DFT results

| formula | space group | theory | result |
|---|---|---|---|
| (0001)-oriented Al3CrO6 surface | P-31c, #163 | r2SCAN+U | γ_surf 1.1 J m⁻² |
| NaSr3RuO6 | R-3c, #167 | r2SCAN | net spin moment 0.0 μB per atom |